Crystal	Symmetry	Case	Method	Remark	Computed band gap Eg [eV]
SbAsSe₄	Cm	-	B1WC	-	1.24
Cs2KCr3Te6	C2/m	-	PBEsol	-	0.47
(101)-oriented TaTi surface	P4/mmm	10.3 Å thin film	HSE06	-	0.00
InSc₂N	-	thin (101̄0)-oriented layer, ca. 14 Å thick, in the ordered crystal's own setting, outermost In sites occupied by Tl	HISS	-	0.00
MgZnW2N4	Imm2	-	GW (G0W0@r2SCAN)	-	1.05
Sr3Bi2	P-3m1	(11-20) surface, 14.1 Å film	PBEsol	doubtful: the gap is so narrow that the bands may be crossed or inverted	0.07
(100)-oriented MnCu₂SiS₄ surface	I4̄2m	5.3 Å thin film	PBEsol	-	0.88
(100)-oriented Sn₂Pb₃Se₂Te₃ surface	C2/m	12.7 Å thin film	HSE06	-	0.61
(001)-oriented MnP-type RhSb surface	-	12.6 Å thin film	HSEsol	-	0.00
Bi₂RbBr₇	P1̄	-	HSE06	-	3.73
(010)-oriented Ta₃Hf₂Si₄ surface	P2₁/c	10.2 Å thin film	HISS	-	0.00
Ni₄ZrHfMg₂	Cmmm	-	PBEsol	-	0.00
(0001)-oriented Al₂Zn₂Pd₃ surface	R3̄m	20.4 Å thin film	optB86b-vdW	-	0.00
Sn₄AgSe₅	I4/m	-	HSE06	-	0.00
Mo₃As	Pm3̄n	-	rSCAN	-	0.00
NiAu2Zn2	C2/m	(001) surface, 5.3 Å film	PBEsol+DMFT	-	0.00